DFT results

We ran DFT (r2SCAN) on Sc2IrPtIn4 (space group Amm2) and found that its volume is 20.5 Å^3/atom.
When GaRu<sub>2</sub>MgSc<sub>4</sub> (space group R-3m) is calculated with DFT (r2SCAN), the nearest-neighbour Sc–Ga distance is 2.83 Å, the nearest-neighbour Sc–Ru distance is 2.84 Å and the nearest-neighbour Sc–Mg distance is 2.87 Å.
When IrRhMn<sub>2</sub> (space group I4/mmm) is calculated with DFT (r2SCAN), the calculated E<sub>g</sub> is 0.00 eV.
When LiVHP2O7 (space group P-1) is calculated with r²SCAN+U shifted to the HSE06 gap, the refractive index at 589 nm at 47° to the c axis is 1.64, the n(589 nm) at 23° from the b axis is 1.66 and the refractive index at 589 nm at 49° to the c axis is 1.69.
We ran hybrid DFT (HSE06) on C<sub>26</sub>H<sub>32</sub>N<sub>4</sub>NiO<sub>4</sub>P<sub>2</sub>S<sub>4</sub> (space group P-1) and found that its calculated direct band gap is 3.92 eV.
When BiTi<sub>6</sub>Sb (space group Amm2) is calculated with DFT (r2SCAN), the maximum spin moment within an atomic sphere is 0.76 Bohr magnetons.
When Pb<sub>4</sub>Tl<sub>3</sub> (space group I4/mmm) is calculated with DFT (r2SCAN), the density of states at the Fermi level is 0.44 per eV per atom.
We ran DFT (r2SCAN) on InZn<sub>6</sub>Y<sub>2</sub> (space group P-3m1) and found that its lightness in the CIE L*a*b* color space is 80, its CIELAB a* is 1, its b* (CIELAB color) is 3 and its chroma (C*<sub>ab</sub>) is 3.
We ran DFT (r2SCAN) on SnAu<sub>14</sub>Cr (space group Amm2) and found that its Cr 3d electron count per atom (filled states) is 5.0, its Cr 3d-band center vs. E<sub>F</sub> (occupied states) is -1.67 eV, its Au 5d electron count per atom (filled states) is 9.8, its Au 5d-band center vs. E<sub>F</sub> (occupied states) is -4.39 eV, its Sn 5s electron count per atom (filled states) is 1.6 and its Sn 5s-band center vs. E<sub>F</sub> (occupied states) is -7.72 eV.
We ran r²SCAN+U on Ag3FeCl2F6 (space group C2/m) and found that its calculated E<sub>g</sub> is 0.00 eV.
When AgPdB<sub>2</sub>F<sub>8</sub> (space group C2/m) is calculated with DFT (r2SCAN), the nearest-neighbour B–F distance is 1.38 Å, the nearest-neighbour Pd–F distance is 2.20 Å and the nearest-neighbour Ag–F distance is 2.52 Å.
When CuIrK<sub>2</sub>H<sub>6</sub> (space group P-3m1) is calculated with r²SCAN shifted to the HSE06 gap, the refractive index at 589 nm (E ⊥ c) is 1.83 and the n (E ∥ c, λ = 589 nm) is 2.22.